Simulation summary

At the r2SCAN+rVV10 level, Ge1 Pt1 S2 Se1 (C2/m) shows a phonon cutoff frequency of 417 cm⁻¹, a frequency of the uppermost LO branch as q → 0 of 415 cm⁻¹, an average phonon frequency ⟨ω⟩ of 212 cm⁻¹, a Debye temperature from the first moment of the phonon density of states of 406 K, a largest gap in the phonon spectrum of 25 cm⁻¹ and a ZPE of 39.4 meV per atom.
According to DFT-r2SCAN, Cs2NaInF6 (Fm-3m) has a phonon cutoff frequency of 479 cm⁻¹, an average phonon frequency ⟨ω⟩ of 196 cm⁻¹, a Debye temperature from the first moment of the phonon density of states of 376 K, a largest gap in the phonon spectrum of 67 cm⁻¹, a ZPE of 36.5 meV per atom and a c<sub>v</sub> at 298 K of 0.438 J/(g K).
According to DFT-r2SCAN, Na2Mg2FeH8 (Pbam) has a phonon cutoff frequency of 1860 cm⁻¹, an average phonon frequency ⟨ω⟩ of 734 cm⁻¹, a Debye temperature from the first moment of the phonon density of states of 1408 K, a largest gap in the phonon spectrum of 195 cm⁻¹, a ZPE of 136.5 meV per atom and a c<sub>v</sub> at 298 K of 1.04 J/(g K).
According to DFT-r2SCAN, Ce1 N5 Y4 (I4/m) has a phonon cutoff frequency of 526 cm⁻¹, an average phonon frequency ⟨ω⟩ of 278 cm⁻¹, a Debye temperature from the first moment of the phonon density of states of 533 K, a largest gap in the phonon spectrum of 0 cm⁻¹, a ZPE of 51.6 meV per atom and a c<sub>v</sub> at 298 K of 0.374 J/(g K).
At the DFT-r2SCAN level, Bi2 F2 O1 Sr2 Ti2 (I4/mmm) (remark: may be too low, without LO-TO splitting) shows a phonon cutoff frequency of 506 cm⁻¹.
According to DFT-r2SCAN, F6 Pd1 Zr1 (R-3) has a phonon cutoff frequency of 633 cm⁻¹, a frequency of the uppermost LO branch as q → 0 of 633 cm⁻¹, an average phonon frequency ⟨ω⟩ of 257 cm⁻¹, a Debye temperature from the first moment of the phonon density of states of 494 K, a largest gap in the phonon spectrum of 143 cm⁻¹ and a ZPE of 47.9 meV per atom.
According to DFT-r2SCAN, B2 O25 S6 Zn4 (P-3) has a phonon cutoff frequency of 1480 cm⁻¹, a frequency of the uppermost LO branch as q → 0 of 1477 cm⁻¹, an average phonon frequency ⟨ω⟩ of 537 cm⁻¹, a Debye temperature from the first moment of the phonon density of states of 1030 K, a largest gap in the phonon spectrum of 134 cm⁻¹ and a ZPE of 99.9 meV per atom.
At the DFT-r2SCAN level, Ba1 O12 Sr2 Y6 (P-6) shows a phonon cutoff frequency of 618 cm⁻¹, a frequency of the uppermost LO branch as q → 0 of 614 cm⁻¹, an average phonon frequency ⟨ω⟩ of 283 cm⁻¹, a Debye temperature from the first moment of the phonon density of states of 542 K, a largest gap in the phonon spectrum of 26 cm⁻¹ and a ZPE of 52.6 meV per atom.
According to DFT-r2SCAN, D022 VPd<sub>3</sub> (I4/mmm) has a phonon cutoff frequency of 239 cm⁻¹, an average phonon frequency ⟨ω⟩ of 153 cm⁻¹, a Debye temperature from the first moment of the phonon density of states of 294 K, a largest gap in the phonon spectrum of 0 cm⁻¹, a ZPE of 28.5 meV per atom and a c<sub>v</sub> at 298 K of 0.256 J/(g K).
According to DFT-r2SCAN, I1 O6 Rb1 Sn1 (P6<sub>3</sub>22) has a phonon cutoff frequency of 710 cm⁻¹, a frequency of the uppermost LO branch as q → 0 of 709 cm⁻¹, an average phonon frequency ⟨ω⟩ of 370 cm⁻¹, a Debye temperature from the first moment of the phonon density of states of 709 K, a largest gap in the phonon spectrum of 83 cm⁻¹ and a ZPE of 68.7 meV per atom.
According to DFT-r2SCAN, K2MoO3S (C2/m) has a phonon cutoff frequency of 921 cm⁻¹, a frequency of the uppermost LO branch as q → 0 of 921 cm⁻¹, an average phonon frequency ⟨ω⟩ of 276 cm⁻¹, a Debye temperature from the first moment of the phonon density of states of 530 K, a largest gap in the phonon spectrum of 330 cm⁻¹ and a ZPE of 51.4 meV per atom.
At the DFT-r2SCAN level, O6 Sb1 Sc1 Zn2 (R3) shows a phonon cutoff frequency of 732 cm⁻¹, a frequency of the uppermost LO branch as q → 0 of 732 cm⁻¹, an average phonon frequency ⟨ω⟩ of 354 cm⁻¹, a Debye temperature from the first moment of the phonon density of states of 679 K, a largest gap in the phonon spectrum of 45 cm⁻¹ and a ZPE of 65.8 meV per atom.
At the DFT-r2SCAN level, Lu(CH3ON)2(HCO2)3 (C2) shows a phonon cutoff frequency of 3555 cm⁻¹, a frequency of the uppermost LO branch as q → 0 of 3555 cm⁻¹, an average phonon frequency ⟨ω⟩ of 994 cm⁻¹, a Debye temperature from the first moment of the phonon density of states of 1906 K, a largest gap in the phonon spectrum of 1225 cm⁻¹ and a ZPE of 184.8 meV per atom.
At the DFT-r2SCAN level, Ba3Ga3NbSi2O14 (P321) shows a phonon cutoff frequency of 1032 cm⁻¹, a frequency of the uppermost LO branch as q → 0 of 1028 cm⁻¹, an average phonon frequency ⟨ω⟩ of 385 cm⁻¹, a Debye temperature from the first moment of the phonon density of states of 739 K, a largest gap in the phonon spectrum of 79 cm⁻¹ and a ZPE of 71.6 meV per atom.
According to DFT-r2SCAN, As2 Ba1 Mg2 O8 (R-3) has a phonon cutoff frequency of 914 cm⁻¹, a frequency of the uppermost LO branch as q → 0 of 914 cm⁻¹, an average phonon frequency ⟨ω⟩ of 397 cm⁻¹, a Debye temperature from the first moment of the phonon density of states of 762 K, a largest gap in the phonon spectrum of 247 cm⁻¹ and a ZPE of 73.8 meV per atom.
According to DFT-r2SCAN, F11 Hf2 La1 (Ibam) has a phonon cutoff frequency of 654 cm⁻¹, a frequency of the uppermost LO branch as q → 0 of 654 cm⁻¹, an average phonon frequency ⟨ω⟩ of 264 cm⁻¹, a Debye temperature from the first moment of the phonon density of states of 507 K, a largest gap in the phonon spectrum of 73 cm⁻¹ and a ZPE of 49.1 meV per atom.